DFT results

When the reaction CH3* + H* → CH4(g) (recombinative desorption) at two top atoms that face each other across a trough (In-CH3 and P-H) on otherwise bare InP(110) (1.47 nm² surface cell) is calculated with r2SCAN+rVV10, the R(C-H) in the transition-state geometry, new bond is 1.56 angstrom, the TS bond length of the In–C bond that is cleaved is 2.41 angstrom, the TS bond length of the P–H bond that is cleaved is 1.66 angstrom and the ν_i(TS), lower bound is 1202 1/cm. When the reaction C2H5* + H* → C2H6(g) (recombinative desorption) at two bonded surface atoms (Ga-C2H5 and As-H) on otherwise clean GaAs(110) (1.35 nm² cell) is calculated with r2SCAN+rVV10, the R(C-H) in the transition-state geometry, new bond is 1.61 angstrom, the TS bond length of the Ga–C bond that is cleaved is 2.15 angstrom, the TS bond length of the As–H bond that is cleaved is 1.83 angstrom and the ν_i(TS), lower bound is 1105 1/cm.